DFT results

Si$_{2}$CN$_{4}$ (Aea2, #41), rhenium-for-carbon substitution by r2SCAN meta-GGA → shortest Re–N separation, defect charge -3 1.76 Å, magnitude of the Re displacement from its lattice site for defect charge -3 1.16 Å